DFT-r2SCAN gives Ca8ZnAl2 (C2/m) a total magnetic moment per atom of 0.0 μB/atom.
DFT-r2SCAN gives Sr2PtAg3 (Cm) a V_zz(Pt) of 13.5 ×10²¹ V/m² and an EFG asymmetry (Pt) of 0.63.
DFT-r2SCAN gives Ca2BN2H (Pnma) a hole polaron effective mass of 2.6 m₀.
r2SCAN with HSE06 band edges predicts that substitutional Cr on the Sn site in NASICON NaSn2(PO4)3 (R-3c) (at the chemical potential limit most favorable to the defect) has a defect formation energy at mid-gap of 0.39 eV.
r2SCAN+rVV10 predicts that Cs5N2I4 (P2/m) has a distance to the convex hull of 32 meV per atom, a cohesive energy of 3.11 eV atom⁻¹, a D_calc of 4.19 g/cc and a formation energy with SOC of -1.350 eV atom⁻¹.
DFT-r2SCAN gives BaHfGe2O7 (C2) a Ba rms displacement from equilibrium along a, ⟨u_a²⟩^(1/2), at 298 K of 0.084 angstrom, a u_rms(Ba) along b at 298 K of 0.077 angstrom, a square root of the c-axis mean-square displacement (MSD) of Ba at 298 K of 0.108 angstrom, a Hf rms displacement from equilibrium along a, ⟨u_a²⟩^(1/2), at 298 K of 0.061 angstrom, a u_rms(Hf) along b at 298 K of 0.064 angstrom and a square root of the c-axis mean-square displacement (MSD) of Hf at 298 K of 0.065 angstrom.
DFT-r2SCAN predicts that TmPtSi (Pnma) has a V_zz(Pt) of 16.8 ×10²¹ V/m² and an EFG asymmetry (Pt) of 0.18.
r2SCAN shifted to the HSE06 gap predicts that K2AgAuF6 (I4/mmm) has a RI at 589 nm of 1.10.
DFT-r2SCAN gives the 189Os Mössbauer spectrum of BiFe2OsO8 (Cmmm) an Os Mössbauer quadrupole coupling constant e²qQ of -17.69 mm/s, a V_zz(Os) of -24.8 ×10²¹ V/m² and an EFG asymmetry (Os) of 0.07.
r2SCAN+rVV10 gives LiAl2Br8 (C2/m) a total magnetic moment per atom of 0.0 μB/atom.
DFT-r2SCAN gives Ba4ZrRu3O12 (R-3m) a Θ_CW of -183 K.
r2SCAN+rVV10 predicts that Ca4PuTe5 (I4/mmm) has a total magnetic moment per atom of 0.6 μB/atom.